First-principles data

Crystal & Symmetry & Method & ρ [g/cm3] & Average distance from each atom to its closest neighbor [Å] & Lattice constant a [Å] & c-axis lattice parameter [Å] & Average of the 12 shortest interatomic distances from the Ti site [Å] \\
\hline
Ga3 In2 Ti3 & P$\bar{6}$m2, No. 187 & DFT (LDA) & 7.091 & 2.742 & 5.981 & 4.402 & 2.877 \\